Calculated properties

InGaZnO₄ in the amorphous state, Ga atom (bonded to 5 O; 2.80 Å from the defect) at an O vacancy (charge +2; the missing O was bonded to 2 In, 1 Ga and 1 Zn; nearest metals In at 2.3 Å, Zn at 2.4 Å, In at 2.5 Å, Ga at 2.8 Å and Zn at 3.3 Å); HSE06 on r2SCAN geometries (remark: such values missed their lab check; a learned potential made the glass); quadrupole coupling C_Q of ⁷¹Ga 22.3 MHz